DFT results

According to DFT (PBEsol), rock-salt SrTe (Fm-3m) (-3.6% biaxial strain in the (111) plane) has a softest optical mode frequency at q = 0 (negative if unstable) of 126.0 1/cm, an orientationally averaged electronic relative permittivity εr,∞ of 6.427, an orientationally averaged refractive index in the long-wavelength limit of 2.535 and an extraordinary minus ordinary refractive index of 0.019. Experiment gives unstrained SrTe (Fm-3m) a refractive index of 2.408 (at 589 nm).
According to PET-MAD-S 1.6 (machine-learned potential), ZrCrO5 (Pm, No. 6) has a softest optical mode frequency at q = 0 (negative if unstable) of -569.8 1/cm.
According to SevenNet-0 (machine-learned potential), Ag6InSn (P4/mmm, No. 123) has a softest optical mode frequency at q = 0 (negative if unstable) of 46.59 1/cm.
At the PET-OMAD-S (machine-learned potential) level, Pt2NI (P-4m2, No. 115) (remark: doubtful: it relaxed to a cell whose proportions differ from the given one's by over 8%) shows a softest optical mode frequency at q = 0 (negative if unstable) of 75.94 1/cm.
According to DFT (r2SCAN), OsSb2 (Pnnm) (+1% uniaxial strain along [100]) has a softest optical mode frequency at q = 0 (negative if unstable) of 97.91 1/cm.
According to PET-OMat-S (machine-learned potential), MnCu7Sb4 (Amm2, No. 38) has a softest optical mode frequency at q = 0 (negative if unstable) of 57.40 1/cm.
At the Stillinger-Weber (force field) level, a sheet of WMoS4 (+1% biaxial strain in its plane) shows a softest optical mode frequency at q = 0 (negative if unstable) of 140.8 1/cm.
At the PET-OMat-S (machine-learned potential) level, YScPt2Ga10 (Pmmm, No. 47) shows a softest optical mode frequency at q = 0 (negative if unstable) of 44.11 1/cm.
According to MACE-MPA-0 (machine-learned potential), NbPtSiP (P4/nmm, No. 129) has a softest optical mode frequency at q = 0 (negative if unstable) of -89.53 1/cm.
At the optB88-vdW level, ReSSe (P63mc, No. 186) shows a softest optical mode frequency at q = 0 (negative if unstable) of 28.83 1/cm.
At the DFT (PBEsol) level, K2PdC2 (P-3m1) (on the lattice of Rb2PdC2) shows a softest optical mode frequency at q = 0 (negative if unstable) of 43.45 1/cm.
At the CHGNet 0.3.0 (machine-learned potential) level, ordered Sn0.5Ge0.5O2 (Cmmm, No. 65) (uniaxial strain ε = +1% along [100]) shows a softest optical mode frequency at q = 0 (negative if unstable) of 103.5 1/cm.
At the DFT (PBEsol) level, WMoO6 (P4mm) shows a softest optical mode frequency at q = 0 (negative if unstable) of -202.1 1/cm.
At the DFT-LDA level, ZrPtGe (F-43m, No. 216) shows a softest optical mode frequency at q = 0 (negative if unstable) of 181.3 1/cm.
According to DFT (PBEsol), YScGaN3 (P3m1, No. 156) (-1.2% (0001) biaxial strain) has a softest optical mode frequency at q = 0 (negative if unstable) of 99.20 1/cm, an orientationally averaged electronic relative permittivity εr,∞ of 9.870 and an orientationally averaged refractive index in the long-wavelength limit of 3.142.
At the GFN1-xTB (tight binding) level, In6PAs5 (P3m1) (+1.2% biaxial strain in the (0001) plane) shows a softest optical mode frequency at q = 0 (negative if unstable) of 10.80 1/cm.
According to PET-OMat-S (machine-learned potential), hexagonal close-packed zirconium has a softest optical mode frequency at q = 0 (negative if unstable) of 57.76 1/cm.
According to GFN1-xTB (tight binding), anti-CdI2-type dititanium monoxide (P-3m1, No. 164) (-3% (0001) biaxial strain) has a softest optical mode frequency at q = 0 (negative if unstable) of 152.7 1/cm.
According to DFT (PBE), SnCO4 (I-4, No. 82) ((001) biaxial strain, ε∥ = +2.4%, ε⊥ = 0) has a softest optical mode frequency at q = 0 (negative if unstable) of 143.7 1/cm, an orientationally averaged electronic relative permittivity εr,∞ of 3.404, an orientationally averaged refractive index in the long-wavelength limit of 1.845 and an extraordinary minus ordinary refractive index of 0.002.
According to DFT (r2SCAN), GaAl5P3As3 (P3m1, No. 156) (+2% (0001) biaxial strain) has a softest optical mode frequency at q = 0 (negative if unstable) of 52.77 1/cm, an orientationally averaged electronic relative permittivity εr,∞ of 8.285 and an orientationally averaged refractive index in the long-wavelength limit of 2.878.
According to DFT (PBE), hexagonal close-packed yttrium has a softest optical mode frequency at q = 0 (negative if unstable) of 88.34 1/cm.
At the DFT (PBEsol) level, 2H-gallium monophosphide shows a softest optical mode frequency at q = 0 (negative if unstable) of 73.05 1/cm.
At the DFT-LDA level, cubic aluminum monophosphide (uniaxial strain ε = -0.75% along [001]) shows a softest optical mode frequency at q = 0 (negative if unstable) of 439.7 1/cm, an orientationally averaged electronic relative permittivity εr,∞ of 8.320, an orientationally averaged refractive index in the long-wavelength limit of 2.884 and an extraordinary minus ordinary refractive index of -0.010. As measured, unstrained AlP (F-43m) has an electronic permittivity of 7.5 (300 K). As measured, unstrained AlP (zincblende, F-43m) has a refractive index of 3 (298 K).
At the MEAM (force field) level, MnFe2Co (Pmmm, No. 47) shows a softest optical mode frequency at q = 0 (negative if unstable) of 85.08 1/cm.